{"compound": "beta-tin Ge", "space_group": "I41/amd", "method": "LAK", "remark": "doubtful: it includes the strain energy of another functional's geometry", "energy relative to the diamond structure [meV/atom]": 504.0}
{"compound": "tetragonal C", "space_group": "P43212", "method": "MS2", "remark": "doubtful: it includes the strain energy of another functional's geometry", "energy relative to the diamond structure [meV/atom]": 886.3}
{"compound": "cubic Sn", "space_group": "Fm-3m", "method": "PET-MAD-S 1.6 (machine-learned potential)", "energy relative to the diamond structure [meV/atom]": 240.7}